Calculated properties

According to r²SCAN, Br substituting for S (next to 2 Sn and 1 Zr) in a sheet of ZrSnS2Te2 (1 in 12) has a unit-cell parameter a of 3.853 Å, a lattice parameter b of 6.938 Å, a thickness between the outermost atoms of 3.659 Å, an avg. dopant–NN distance (3 neighbors) of 3.035 Å and a relative change in area per atom of 1.687 %.